First-principles data

HSE06 run on orthorhombic ordered Ta0.75Nb0.25C [No. 42], using the NbW3C4 cell parameters finished: theoretical energy gap = 0.00 eV
HSE06 run on monoclinic Hf2TiSiO8 [No. 10], pressurized to 3 GPa finished: theoretical energy gap = 3.77 eV